Calculations on the Zn_Sn–Zn_Sn complex in rutile SnO2 (P4_2/mnm) with PBE0 (remark: the host may rearrange around Zn_Sn–Zn_Sn(+2)) yield a pairing energy for Zn_Sn⁺ + Zn_Sn⁺ -> (Zn_Sn–Zn_Sn)²⁺ (positive = bound) of 1.06 eV.
Calculations on a dilute Ga solute in eta2-CuAl (C2/m) with r²SCAN (remark: it replaces Al; with a chemical potential of -0.26 eV for the replaced atom) yield a dissolution energy from the elemental solute of 0.01 eV.
Calculations on PdSr2O3 (110) (Immm) (O termination above Sr2PdO2 and, on the other side, Sr2PdO2 termination above O) with r²SCAN yield an average surface energy of 1.11 J/m2 and a tensile surface stress averaged over both faces and all in-plane directions of 0.7 N/m.
With r2SCAN+rVV10, we obtain for BeCdTe2 (100) (Pmc2_1) (BeTe termination above CdTe, from the bulk band edges) an ionization potential (IP) of 5.32 eV.
Calculations on Nb2Tl4O7 (P-3m1) with r2SCAN+rVV10 yield an ionisation energy of the monolayer of 5.68 eV, a monolayer electron affinity χ of 2.55 eV, a monolayer thickness between outermost atomic centers of 8.41 Å, a relaxation strain of the exfoliated layer of -0.9 %, an interlayer distance in the bulk crystal of 7.88 Å and a nearest atom-pair distance across the interlayer gap of 3.19 Å.
Calculations on the B_Al–Y_Al complex in wurtzite AlN (P6_3mc) with r²SCAN yield a (+/0) charge transition level above the VBM of 0.38 eV and a (0/-) charge transition level above the VBM of 4.86 eV.
With r2SCAN with HSE06 band edges, we obtain for interstitial H in Sn5W8O22 (P63/m) (in the growth that favours it most) (remark: further charges may be stable) a defect formation energy at the valence band maximum (q = +1) of -0.69 eV and a defect formation energy at the valence band maximum (q = -1) of 4.29 eV.
With r²SCAN, we obtain for the (10-11) surface of Ce3BeCrS7 (P63) (ending in S over Be, half a plane of S, S and Ce, from the bulk band edges) an ionization potential (IP) of 4.61 eV.
With r2SCAN+rVV10 with HSE06 band edges, we obtain for the Fe_Mg defect in MgSr2As2 (Cmc2_1) an unpaired electron number in the q = +1 state of 5, an unpaired electron number in the q = 0 state of 4 and an unpaired electron number in the q = -1 state of 3.
With r²SCAN, we obtain for FeMnSc (001) (Imma) (half a plane of Mn termination above Sc) a surface formation energy of 2.07 J/m2.
With r²SCAN, we obtain for the (11-1) surface of CuTaO3 (C2/m) (ending in Cu over O) an occupied surface-state energy relative to the VBM of 0.12 eV and a direction-averaged surface stress (tensile positive) of 0.1 N/m.
Calculations on WSn2O5 (100) (P2_1/c) (O termination above Sn) with r2SCAN+rVV10 yield a surface formation energy of 0.27 J/m2.
With r2SCAN+rVV10, we obtain for TaTe2 (R3m) a monolayer thickness between outermost atomic centers of 3.66 Å, a relaxation strain of the exfoliated layer of 0.0 %, an interlayer distance in the bulk crystal of 7.03 Å and a nearest atom-pair distance across the interlayer gap of 3.99 Å.
With r2SCAN with HSE06 band edges, we obtain for the Vac_Ta defect in TaAgS3 (Cmcm) (remark: further charges may be stable) a (+/-) charge transition level above the VBM of 0.11 eV and a (+/-) charge transition level below the CBM of 0.28 eV.
With HSE06, we obtain for the S_In defect in In5AgS8 (F-43m) (16e Wyckoff site, (x, y, z) = (0.63, 0.63, 0.63)) (remark: further charges may be stable) a (+/0) charge transition level above the VBM of 0.94 eV and a (+/0) charge transition level below the CBM of 0.01 eV.
Calculations on Ni3Sr2 (P-3m1) with r2SCAN+rVV10 yield a formation energy of -0.02 eV per atom.